Computed values

FeWO3F3 (R3, #146) was studied in r2SCAN meta-GGA, where its largest atomic moment equals 3.94 μB, its magnetisation equals 0.00 T and its lead of parallel spins over the best other order equals -23 meV per magnetic atom.

Within r2SCAN+U, Lu2NiO5 (P-1, #2) is found to have a magnetic moment of 0.00 μB/atom.

The (10-12) surface plane of xifengite (Fe5Si3) was studied in r2SCAN meta-GGA, where its work function equals 4.69 eV.

Mg3V2O5 (C2/m, #12) (double counting: following, kelvin: 600) was studied in r2SCAN+DMFT at 600 K, where its magnetic ions' share of the states at the poorer edge of the gap by DMFT, taken as 0 if there is no gap or a wide band sets it equals 91 %.